Calculated properties

At the GGA-PBEsol level, the (11-20) surface of Zn4S3Te (R3m) (7.8 Å film) shows an ionization energy of 5.5 eV. At the SG4 level, orthorhombic VCoNi (Imm2) shows a volume of 11 Å³ per atom.